{"compound": "beta-Ga2O3", "space_group": "C2/m, No. 12", "system": "substitutional Zn on the Ga site neighboring substitutional Ca on the Ga site (Zn_Ga–Ca_Ga), charge -1, spin 1/2, on the Ga site with 4 O at a mean 1.84 Å and the Ga site with 6 O at a mean 2.00 Å, about C1 symmetry, nucleus: O with 3 Ga at 1.87 to 2.00 Å, 2.5 Å from the atom with the most spin", "method": "HSE06", "¹⁷O hyperfine coupling (A_xx + A_yy + A_zz)/3 [MHz]": -34.1, "¹⁷O anisotropic hfi parameter (A∥ − a)/2 [MHz]": -22.1, "¹⁷O quadrupole coupling constant [MHz]": 3.50, "quadrupolar asymmetry parameter η_Q": 0.02, "spin density integrated over the atom's Voronoi cell [electrons]": 0.126, "local s-channel spin population (PAW-sphere projection) [electrons]": 0.005}
{"compound": "polar orthorhombic HfO2", "space_group": "Pca2_1, No. 29", "system": "substitutional Ti on the Hf site neighboring substitutional F on the O site (Ti_Hf–F_O), charge 0, spin 1/2, on the O site with 3 Hf at a mean 2.10 Å, about C1 symmetry, nucleus: O with 2 Hf at 2.01 to 2.09 Å and 1 Ti at 2.12 Å, 2.12 Å from the atom with the most spin", "method": "r2SCAN on HSE06 geometries", "remark": "the electron may be partly the host's own; in a test radical the isotropic part was over 25% off the all-electron value", "¹⁷O hyperfine coupling (A_xx + A_yy + A_zz)/3 [MHz]": 0.00, "¹⁷O anisotropic hfi parameter (A∥ − a)/2 [MHz]": -1.92}
{"compound": "B4 ZnO", "system": "substitutional Ga on the Zn site neighboring substitutional Ag on the Zn site (Ga_Zn–Ag_Zn), charge +1, spin 1/2, about C1 symmetry, nucleus: O with 3 Zn at 1.94 to 1.99 Å and 1 Ag at 2.08 Å, 2.08 Å from the atom with the most spin", "method": "PBEsol on HSE06 geometries", "¹⁷O hyperfine coupling (A_xx + A_yy + A_zz)/3 [MHz]": -9.11, "¹⁷O anisotropic hfi parameter (A∥ − a)/2 [MHz]": -20.1, "¹⁷O quadrupole coupling constant [MHz]": -1.61, "spin density integrated over the atom's Voronoi cell [electrons]": 0.126}
{"compound": "alpha-Al2O3", "system": "substitutional Zr on the Al site neighboring substitutional Ge on the Al site (Zr_Al–Ge_Al), charge -1, spin 1/2, about C3 symmetry, nucleus: O with 4 Al at 1.86 to 1.98 Å, 3.03 Å from the atom with the most spin, mean of 3 alike", "method": "r2SCAN on HSE06 geometries", "remark": "in a test radical the isotropic part was over 25% off the all-electron value", "¹⁷O hyperfine coupling (A_xx + A_yy + A_zz)/3 [MHz]": -19.4, "¹⁷O anisotropic hfi parameter (A∥ − a)/2 [MHz]": -2.50}
{"compound": "cubic Y2O3", "system": "interstitial H atom neighboring substitutional Ge on the Y site (H_i–Ge_Y), charge +1, spin 1/2, on the Y site with 6 O at a mean 2.28 Å, about C1 symmetry, nucleus: O with 1 Ge at 1.85 Å and 3 Y at 2.33 to 2.54 Å, 1.85 Å from the atom with the most spin", "method": "PBEsol on HSE06 geometries", "remark": "this charge is never the stable one", "¹⁷O hyperfine coupling (A_xx + A_yy + A_zz)/3 [MHz]": -62.8, "¹⁷O anisotropic hfi parameter (A∥ − a)/2 [MHz]": -18.9, "¹⁷O quadrupole coupling constant [MHz]": -4.64, "spin density integrated over the atom's Voronoi cell [electrons]": 0.121}
{"compound": "tetragonal GeO2", "system": "vacancy on the O sublattice neighboring substitutional Al on the Ge site (V_O–Al_Ge), charge 0, spin 1/2, about C2v symmetry, nucleus: O with 3 Ge at 1.87 to 1.91 Å, 1.88 Å from the atom with the most spin, mean of 2 alike", "method": "HSE06", "remark": "this charge is never the stable one", "¹⁷O hyperfine coupling (A_xx + A_yy + A_zz)/3 [MHz]": -24.6, "¹⁷O anisotropic hfi parameter (A∥ − a)/2 [MHz]": -4.12, "¹⁷O quadrupole coupling constant [MHz]": 8.32, "quadrupolar asymmetry parameter η_Q": 0.05, "spin density integrated over the atom's Voronoi cell [electrons]": 0.026, "local s-channel spin population (PAW-sphere projection) [electrons]": 0.003}
{"compound": "monoclinic ZrO2", "space_group": "P2_1/c, No. 14", "system": "substitutional N on the O site neighboring substitutional Hf on the Zr site (N_O–Hf_Zr), charge 0, spin 1/2, on the O site with 3 Zr at a mean 2.09 Å, about C1 symmetry, nucleus: O with 3 Zr at 2.17 to 2.27 Å and 1 Hf at 2.24 Å, 2.96 Å from the atom with the most spin", "method": "DD-PBE0 on HSE06 geometries", "remark": "this charge is never the stable one", "¹⁷O hyperfine coupling (A_xx + A_yy + A_zz)/3 [MHz]": -4.89, "¹⁷O anisotropic hfi parameter (A∥ − a)/2 [MHz]": -2.42, "¹⁷O quadrupole coupling constant [MHz]": -0.84, "spin density integrated over the atom's Voronoi cell [electrons]": 0.014}
{"compound": "HfZrO4", "space_group": "Pc, No. 7", "system": "substitutional Y on the Hf site neighboring substitutional Mg on the Hf site (Y_Hf–Mg_Hf), polar orthorhombic phase, Hf and Zr in alternate (001) planes, charge 0, spin 1/2, about C1 symmetry, nucleus: O with 2 Hf at 2.09 to 2.13 Å, 1 O at 2.17 Å and 1 Zr at 2.21 Å, 2.17 Å from the atom with the most spin", "method": "HSE06", "remark": "a lower, rearranged state exists", "¹⁷O hyperfine coupling (A_xx + A_yy + A_zz)/3 [MHz]": -60.9, "¹⁷O anisotropic hfi parameter (A∥ − a)/2 [MHz]": -58.8, "¹⁷O quadrupole coupling constant [MHz]": -5.02, "quadrupolar asymmetry parameter η_Q": 0.14, "spin density integrated over the atom's Voronoi cell [electrons]": 0.357, "local s-channel spin population (PAW-sphere projection) [electrons]": 0.010}
{"compound": "alpha-quartz SiO2", "space_group": "P3221", "system": "Os on Si's site, charge -1, spin 3/2, about C2 symmetry, nucleus: O with 2 Si at 1.61 Å, 4.44 Å from the atom with the most spin, mean of 2 alike", "method": "HSE06", "¹⁷O hyperfine coupling (A_xx + A_yy + A_zz)/3 [MHz]": -0.27, "¹⁷O anisotropic hfi parameter (A∥ − a)/2 [MHz]": -0.15, "¹⁷O quadrupole coupling constant [MHz]": -5.49, "quadrupolar asymmetry parameter η_Q": 0.21, "spin density integrated over the atom's Voronoi cell [electrons]": 0.002, "local p-channel spin population (PAW-sphere projection) [electrons]": 0.001}
{"compound": "hafnon (HfSiO4)", "system": "interstitial H atom neighboring substitutional F on the O site (H_i–F_O), charge -1, spin 1/2, about C1 symmetry, nucleus: O with 1 Si at 1.65 Å and 2 Hf at 2.16 to 2.22 Å, 4.43 Å from the atom with the most spin", "method": "r2SCAN on HSE06 geometries", "remark": "this charge is never the stable one; in a test radical the isotropic part was over 25% off the all-electron value", "¹⁷O hyperfine coupling (A_xx + A_yy + A_zz)/3 [MHz]": -8.71, "¹⁷O anisotropic hfi parameter (A∥ − a)/2 [MHz]": -0.29}
{"compound": "rutile SnO2", "space_group": "P42/mnm", "system": "Ga on Sn's site next to Nb on Sn's site, charge +1, spin 1/2, about Cs symmetry, nucleus: O with 1 Ga at 2.17 Å and 2 Sn at 2.19 to 2.21 Å, with the most spin", "method": "r2SCAN on HSE06 geometries", "remark": "in a test radical the isotropic part was over 25% off the all-electron value", "¹⁷O hyperfine coupling (A_xx + A_yy + A_zz)/3 [MHz]": -86.6, "¹⁷O anisotropic hfi parameter (A∥ − a)/2 [MHz]": -108}
{"compound": "tetragonal SrTiO3", "space_group": "I4/mcm", "system": "Cr on Ti's site, charge +1, spin 1/2, about C1 symmetry, nucleus: O with 1 Cr at 1.78 Å, 1 Ti at 2.13 Å and 3 Sr at 2.70 to 2.80 Å, 1.78 Å from the atom with the most spin, mean of 2 alike", "method": "HSE06", "remark": "some of the distortion may be the host's own", "¹⁷O hyperfine coupling (A_xx + A_yy + A_zz)/3 [MHz]": -2.92, "¹⁷O anisotropic hfi parameter (A∥ − a)/2 [MHz]": -13.6, "¹⁷O quadrupole coupling constant [MHz]": -4.02, "quadrupolar asymmetry parameter η_Q": 0.65, "spin density integrated over the atom's Voronoi cell [electrons]": 0.047, "local p-channel spin population (PAW-sphere projection) [electrons]": 0.033}
{"compound": "rocksalt MgO", "system": "substitutional Li on the Mg site neighboring substitutional B on the Mg site (Li_Mg–B_Mg), charge -1, spin 1/2, about Cs symmetry, nucleus: O with 5 Mg at 1.96 to 2.05 Å, 2.75 Å from the atom with the most spin", "method": "PBEsol on HSE06 geometries", "¹⁷O hyperfine coupling (A_xx + A_yy + A_zz)/3 [MHz]": -49.5, "¹⁷O anisotropic hfi parameter (A∥ − a)/2 [MHz]": -4.04, "¹⁷O quadrupole coupling constant [MHz]": 1.23, "spin density integrated over the atom's Voronoi cell [electrons]": 0.040}